DFT results

Crystal; Space group; Case; Functional; Remark; Conduction-band effective mass [m₀]
S₆SeTeW₄; Pm; -; optB88-vdW; doubtful; 0.69
hafnium molybdate (HfMo₂O₈); P3̄m1; 2D sheet, 2 monolayers; DFT (LDA); -; 0.66
Au₂Ba₃CaCl₂O₄; Pm; -; TM; -; 0.69
HfTiSnSe2S4; Cm; -; GAM; doubtful; 0.94